Simulation summary

L12 NiPt3 (Pm-3m) | AM05 (remark: doubtful: it includes the strain energy of another functional's geometry) | energy of mixing from Ni and Pt in the Fm-3m structure: -54.68 meV/atom